compound  symmetry  system  theory  remark  result
Ti16C5N3  Cm  -  r2SCAN meta-GGA  -  K_0 166 GPa
Zr5Al3N  P63/mcm  interstitial He  r2SCAN meta-GGA  -  net cell magnetic moment change ΔM for one added He atom 0.00 μ_B
alpha-titanium monoxide  -  -  r2SCAN meta-GGA  the magnetic order is undecided  total magnetic moment per atom 0.00 Bohr magnetons per atom
Sr2PtGa  R3m  -  optB86b-vdW  -  atomic volume 32.8 Å³/atom
HfTeO5  C2/c  -  r2SCAN+rVV10  -  shear elastic modulus 113 GPa; E 289 GPa
TiPt7  Fm-3m  (111) surface  r2SCAN meta-GGA  -  γ_surf 1.72 J m-2
CoIr4  I4/m  -  r2SCAN meta-GGA  the magnetic order is undecided  total magnetic moment per atom 0.00 Bohr magnetons per atom
Sc4Ga2O  I4/mmm  -  r2SCAN meta-GGA  -  atomic volume 18.5 Å³/atom